First-principles data

TiIr2Ga (I4/mmm), -2% uniaxial strain along [001] by HSE12s -> calculated band gap 0.0 eV